Simulation summary

- CaSnS2 (P4/mmm): DFT (r2SCAN) (remark: doubtful) energy difference ΔE with respect to the P21/m phase -19.74 meV per atom